[r2SCAN] orthorhombic Pd3RhO6 (Cmmm): ⟨q_Bader⟩(Pd) = 1.24 e, ⟨q_Bader⟩(Rh) = 1.36 e, ⟨q_Bader⟩(O) = -0.85 e